Computed values

Compound; Space group; Case; Theory; Hole mass (harmonic mean over directions) [m_e]
monoclinic In3AlP4; Cm; at the lattice parameters of Ga3AlP4; DFT-PBEsol; 0.261